First-principles data

At the B3LYP-D4/C-PCM with 12 explicit outer waters level, [Fe(CH2N5)2(H2O)4]⁰(aq) (octahedral, quintet, ligand bound by 2 ring N; ligand, in any protonation state: 5-aminotetrazolate) shows a mean iron–ring nitrogen bond length of 2.168 Å, an average Fe–O_w bond distance of 2.207 Å, a number of solute–H···OH₂ hydrogen bonds to the outer waters of 7 and a number of hydrogen bonds accepted from outer-sphere water molecules of 9.